Simulation summary

Q: What does AM05 give for Ag3In2 [Fddd]?
A: The density of states within about 0.2 eV of the Fermi level is 0.297 states/eV per atom.

Task: estimate the DFT-r2SCAN result for Ta3RhCo4Ir4 [P2/m].
Answer: density 16.92 g/cm³, mean distance to the nearest neighbour 2.607 Å, lattice constant a 5.338 Å, lattice constant b 3.785 Å, lattice constant c 8.443 Å and β of the conventional cell 108.3 °

Task: estimate the PBEsol+DMFT result for OsCoSn4 [I422].
Answer: largest lasting moment of a d shell in the paramagnet 0.286 μB, largest instantaneous moment of a d shell 1.401 μB and mass enhancement of the quasiparticles 1.261

Q: What does DFT-HSE06 give for Ta5VPt2 [P-4m2] (ferromagnetic configuration)?
A: The magnetic moment is 0.14 μB/atom.

Task: estimate the rSCAN result for Al4N3P [Amm2] (remark: doubtful: it includes the strain energy of another functional's geometry).
Answer: formation energy -1.09 eV/atom

Task: estimate the DD-r2SCANH result for Mg3Hg2Se5 [I-4m2] (+1.5% biaxial strain in the (001) plane, other dimensions held).
Answer: computed smallest direct gap 1.526 eV

Q: What does rVV10 give for C4H5BrClN3 [P-1] (+3% biaxial strain in the (001) plane) (remark: doubtful)?
A: The electron effective mass is 3.53 m_e.

Task: estimate the DFT-r2SCAN result for Co4NiPt4Cu [Cm] (under an applied pressure of 1.5 GPa).
Answer: density of states within about 0.2 eV of the Fermi level 0.812 states/eV per atom, spin polarisation near the Fermi level -60.42 % and largest spin moment on one atom 2.143 μB